Rh₂In₂Sn [P3̄m1, #164] / r2SCAN+SOC / formation energy -0.5 eV per atom
In₂AlBP₄ [Amm2, #38] / mBEEF / formation energy -0.2 eV per atom
YAgSi [P6̄2m, #189] / OFR2 / formation energy -0.6 eV per atom
CaOBr [C2/m] / GGA-PBEsol / formation energy -2.1 eV per atom
Mg₄IrCu₃ [P4/mmm, #123] / PET-MAD-S 1.6 (machine-learned potential) / formation energy -0.2 eV per atom
TaTi₂Ru₃ [P4/mmm, #123] / OFR2 / formation energy -0.6 eV per atom
ordered V₂Te₀.₂₅Se₀.₇₅ [I4mm, #107] / r2SCAN+D3(BJ) / formation energy -0.4 eV per atom
ZrPtSi [Pnma, #62] / SCAN (remark: doubtful: it includes the strain energy of another functional's geometry) / formation energy -1.4 eV per atom